First-principles data

1. BH2F adsorbed on Mo(110): optB88-vdW//rev-vdW-DF2 (remark: the same calculation in rev-vdW-DF2 missed its lab check on binding energies) harmonic free energy of adsorption at 10 Pa (200 °C) -0.72 eV, harmonic free energy of adsorption at 10 Pa (300 °C) -0.46 eV, harmonic free energy of adsorption at 10 Pa (400 °C) -0.21 eV